Within DFT-HSE06, H_i near the amorphous-Al2O3/β-Ga2O3(-201) heterointerface (4.7 Å from interface 1 in a-Al2O3, bonded to 1 O for q = +1 and to 2 Al for q = -1) (remark: one site in one model; shallow levels aren't counted; its depth differs with its charge) is found to have a stable charge across the gap of β-Ga2O3 of 1 e.